HSE06 on r²SCAN geometries run on amorphous InGaZnO₄ (a-InGaZnO₄), In atom (neighbours O at 2.07, 2.10, 2.17, 2.17 and 2.18 Å; nearest metal Ga at 3.02 Å; 4.96 Å from the defect) at an O vacancy holding one H (charge 0; as H on metal; the missing O was bonded to 3 In and 1 Zn; nearest metals Zn at 1.8 Å, In at 2.2 Å, In at 2.4 Å, In at 2.4 Å and Ga at 3.7 Å) (remark: a learned potential made the glass; it may ionize in a larger cell; this form is never the stable one in HSE06) finished: s contribution to the local spin moment in the PAW sphere = 0.003 electrons, atomic p spin population (PAW sphere) = 0.003 electrons, nd↑ − nd↓ in the atom's PAW sphere = 0.001 electrons